Simulation summary

DFT-r2SCAN run on Sn2OFBr(110) (space group No. 67), film thickness 10.3 Å finished: ionization energy = 5.51 eV